{"compound": "CsAu2F7 (cesium gold fluoride)", "space_group": "C2/c, No. 15", "method": "r²SCAN", "E_hull [meV/atom]": 0.0, "atomization energy per atom [eV/atom]": 3.01, "density ρ [g/cm3]": 5.80, "spin-orbit-corrected formation energy per atom [eV/atom]": -1.668}
{"compound": "Sr2GeCl6", "space_group": "P21/c, No. 14", "method": "r2SCAN+rVV10", "splitting of the top two valence bands [eV]": 0.00}
{"compound": "CuAu8Ge2 (copper gold germanide)", "space_group": "C2/m, No. 12", "method": "r²SCAN", "density of states at the Fermi energy including spin-orbit interaction [per eV per atom]": 0.31}
{"compound": "C4H8N10O2", "space_group": "P-1, No. 2", "method": "r2SCAN+rVV10 shifted to the HSE06 gap", "n(0)": 1.80, "optical permittivity ε_opt": 3.25, "589 nm refractive index": 1.88, "static electronic birefringence": 0.582, "optical birefringence at 589 nm": 0.731, "threshold energy for direct absorption of 1 per micrometer [eV]": 3.20}
{"compound": "AlGe", "space_group": "P-1", "method": "r²SCAN", "B/G": 1.42, "vl [km s⁻¹]": 5.57, "transverse acoustic velocity [km s⁻¹]": 3.35, "average sound velocity [km s⁻¹]": 3.71, "Debye temperature (ΘD) [K]": 399, "κ_min [W/mK]": 0.89}
{"compound": "Y6SnSe5 (yttrium tin selenide)", "space_group": "C2/m, No. 12", "system": "Sn-119 Mossbauer data", "method": "r2SCAN+rVV10", "Sn Mössbauer isomer shift with respect to CaSnO3 or SnO2 [mm/s]": 1.86, "Sn quadrupole splitting [mm/s]": -0.01}
{"compound": "intermetallic Sc4RuIn", "space_group": "C2/c, No. 15", "method": "r²SCAN", "DOS at the Fermi level [per eV per atom]": 0.97}
{"compound": "C20H14Br2", "space_group": "P21/c, No. 14", "method": "r2SCAN+rVV10", "average volume per atom [Å³/atom]": 10}
{"compound": "CsIn3Br8 (cesium indium bromide)", "space_group": "P-3m1, No. 164", "method": "r2SCAN+SOC", "energy separation of the spin-split valence bands [meV]": 0.00, "valence-band spin-splitting strength αv [eV Å]": 0.00, "conduction-band spin splitting [meV]": 0.00, "conduction-band spin-splitting coefficient α [eV Å]": 0.00}
{"compound": "Ba2ZnS3 (barium zinc sulfide)", "space_group": "Pnma, No. 62", "method": "r2SCAN+rVV10", "band-gap shift per unit pressure [meV/GPa]": -30.8, "calculated derivative of the band gap with respect to ln V [eV]": 1.53, "calculated volume deformation potential of the minimum direct band gap [eV]": 1.53, "incompressibility K [GPa]": 49.7}
{"compound": "ZrNi3Si2 (zirconium nickel silicide)", "space_group": "C2/m, No. 12", "method": "r²SCAN", "C44 [GPa]": 114, "C55 [GPa]": 83.1, "C66 [GPa]": 99.9, "C15 [GPa]": 9.2, "C25 [GPa]": 11.7, "C35 [GPa]": -16.9}
{"compound": "HfZnGe2", "space_group": "P4/nmm", "method": "r²SCAN", "average volume per atom [Å³/atom]": 17}
{"compound": "C12H10O4PbS2", "space_group": "C2/c, No. 15", "method": "r2SCAN+rVV10", "lead 6s occupation number per atom": 1.9, "occupied Pb 6s band center relative to the valence band maximum [eV]": -6.25, "lead 6p occupation number per atom": 1.2, "occupied Pb 6p band center relative to the valence band maximum [eV]": -3.08, "hydrogen 1s occupation number per atom": 0.6, "occupied H 1s band center relative to the valence band maximum [eV]": -6.09}
{"compound": "SrSmAlO4", "space_group": "I4mm", "method": "r2SCAN shifted to the HSE06 gap", "n(0)": 1.92, "optical permittivity ε_opt": 3.70, "589 nm refractive index": 1.95, "static electronic birefringence": 0.032, "optical birefringence at 589 nm": 0.033, "reciprocal dispersive power": 48}
{"compound": "Bi4Nb2O11 (bismuth niobium oxide)", "space_group": "P-1, No. 2", "method": "r²SCAN", "conduction-band effective mass [mₑ]": 1.70}
{"compound": "Ag4Co2F9 (silver cobalt fluoride)", "space_group": "C2/c, No. 15", "method": "HSE", "calculated bandgap [eV]": 0.3}
{"compound": "Rh2Ge (rhodium germanide)", "space_group": "Pnma, No. 62", "method": "r²SCAN", "interband ε2 at 3 eV": 14, "interband ε2 at 5 eV": 8.3}
{"compound": "PbHgPuBr6", "space_group": "P312", "method": "HSE", "calculated bandgap [eV]": 0.8}
{"compound": "intermetallic Zr2Ni2GaBi", "space_group": "I-42d, No. 122", "method": "r²SCAN", "ab-plane effective electron mass [mₑ]": 0.59, "electron effective mass along c [mₑ]": 0.94}
{"compound": "intermetallic ZrRh2Pd", "space_group": "P4/mmm, No. 123", "method": "r²SCAN", "formation energy from the elements [eV/atom]": -0.7}
{"compound": "LaNi2Si3 (lanthanum nickel silicide)", "space_group": "I4/mmm, No. 139", "method": "r²SCAN", "reflectance at 450 nm [%]": 44, "reflectance at 550 nm [%]": 44, "reflectance at 633 nm [%]": 44, "reflectance at 650 nm [%]": 45}
{"compound": "Cs3AsO4", "space_group": "Pnma", "method": "r2SCAN+SOC", "energy separation of the spin-split valence bands [meV]": 0.00, "valence-band spin-splitting strength αv [eV Å]": 0.00, "conduction-band spin splitting [meV]": 0.00, "conduction-band spin-splitting coefficient α [eV Å]": 0.00}
{"compound": "intermetallic Sc2Mg3Ag3", "space_group": "R3m, No. 160", "method": "r²SCAN", "interband ε2 at 0.5 eV": 83, "interband ε2 at 0.75 eV": 47, "interband ε2 at 1 eV": 30, "interband ε2 at 1.25 eV": 18, "interband ε2 at 1.5 eV": 11, "interband ε2 at 2 eV": 11}
{"compound": "K2Cu2HgCl6", "space_group": "C2/m", "method": "r2SCAN+rVV10 shifted to the HSE06 gap", "calculated absorption threshold measured from the band-gap energy [eV]": 0.23, "threshold energy for direct absorption of 10 per micrometer [eV]": 2.48, "optical absorption coefficient for vertical transitions at a wavelength of 589 nm [per μm]": 3.4, "ideal solar cell efficiency for a 0.5 μm thick absorber with direct absorption only [%]": 20.4}